crystal  space group  system  functional  remark  surface formation energy [J/m2]
(11-20)-oriented MgZr3Rh4 surface  R-3m, #166  11.4 Å thick film  r2SCAN+D3(BJ)-ATM  -  1.72
SrZnAsF  P4/nmm  (100) surface, 6.1 Å film  DFT (PBEsol)  -  0.79
Au5AgZn4  P4/mmm  (110) surface, 6.4 Å film  PET-MAD-S 1.6 (machine-learned potential)  -  0.91
(110)-oriented B2PAs surface  I-42d, #122  6.6 Å thick film  r2SCAN meta-GGA  -  1.81
(100)-oriented Ni2MnGa surface  I4/mmm, #139  7.5 Å thick film  DFT-LDA  doubtful: it includes the strain energy of another functional's geometry  2.33
(010)-oriented K2BC3N3 surface  Fdd2, #43  6.6 Å thick film  HSE06 hybrid DFT  -  0.17
(10-11)-oriented La6NbO12 surface  R-3, #148  13.2 Å thick film  optPBE-vdW  doubtful: it includes the strain energy of another functional's geometry  1.10
(11-20)-oriented Ti3NbC2N2 surface  R3m, #160  6.1 Å thick film  r2SCAN+rVV10  doubtful: it includes the strain energy of another functional's geometry  3.47
BaZrNb2O8  P-3m1  (10-10) surface, 5.1 Å film  r2SCAN meta-GGA  -  1.77
K4ThO4  C2/m  (010) surface, 7.5 Å film  r2SCAN meta-GGA  -  0.60
(101)-oriented IrNiSn4 surface  P4/mmm, #123  14.5 Å thick film  MACE-MPA-0 (machine-learned potential)  -  0.64
(11-20)-oriented SrPtO3 surface  R-3, #148  11.1 Å thick film  MS1  doubtful: it includes the strain energy of another functional's geometry  0.94